DFT results

Calculations on Mg2ZnBN3 in #194 with r2SCAN yield a ΔEf of -0.86 eV per atom.
With r2SCAN, we obtain for Ba2TmNbO6 in #225 a ΔEf of -3.45 eV per atom.
Calculations on Tl2Cu2ZrS4 in C2/m with r²SCAN+rVV10 yield a ΔEf of -0.91 eV per atom.
Calculations on YMgSn in #139 with r2SCAN yield a ΔEf of -0.68 eV per atom.
Calculations on trivanadium tetrasulfide in #12 with r2SCAN yield a ΔEf of -1.30 eV per atom.
With r2SCAN, we obtain for LaIn3 in #221 (ISPIN = 1) a ΔEf of -0.59 eV per atom. Measurements on LaIn3 (AuCu3 type, Pm-3m) find a formation enthalpy of -209 kJ/mol (298 K, calorimetry).
Calculations on Sc6Sb5S in C2/m with r2SCAN yield a ΔEf of -1.26 eV per atom.
With PBE0, we obtain for CsCl-type thallium monoiodide a ΔEf of -0.72 eV per atom. In the lab, TlI (Cmcm) shows a formation enthalpy of -29.6 kcal/mol, or -0.642 eV/atom (single crystal, 298 K).
Calculations on Sc2Ti2O7 in #227 with HSE06 yield a ΔEf of -3.36 eV per atom.
Calculations on ZrGa4C4 in P-3m1 with r2SCAN yield a ΔEf of 0.12 eV per atom.
With r²SCAN+rVV10, we obtain for BaMg5Bi4 in #164 a ΔEf of -0.54 eV per atom.
Calculations on CaMoF6 in R-3 with r²SCAN+U yield a ΔEf of -3.31 eV per atom.
With vdW-DF-cx, we obtain for TiFeSb in F-43m a ΔEf of -0.38 eV per atom.
With r2SCAN, we obtain for K2MnSe2 in #72 a ΔEf of -1.30 eV per atom.
With r2SCAN, we obtain for gadolinium oxytelluride in #139 a ΔEf of -3.19 eV per atom.
Calculations on scandium monotelluride in #225 with r2SCAN yield a ΔEf of -1.26 eV per atom.
Calculations on Mg2VO3 in #12 with r²SCAN+U yield a ΔEf of -2.74 eV per atom.
With r²SCAN+rVV10, we obtain for Zn3BeS4 in R3m a ΔEf of -1.00 eV per atom.
Calculations on rock-salt yttrium monotelluride with PBEsol yield a ΔEf of -1.38 eV per atom.
With r²SCAN+U, we obtain for Cu2NiSiO5 in #15 a ΔEf of -1.47 eV per atom.
With r2SCAN, we obtain for ordered Mg0.2Zn0.8Se in #156 a ΔEf of -0.96 eV per atom.
Calculations on Y3Rh2Cu in #164 with r2SCAN yield a ΔEf of -0.67 eV per atom.
With r2SCAN, we obtain for Nb5Si3 in I4/mcm a ΔEf of -0.69 eV per atom. Experiment gives it a formation enthalpy of -485.3 kJ/mol (298 K).
Calculations on Ti5Ga2C3 in #166 with r2SCAN yield a ΔEf of -0.90 eV per atom.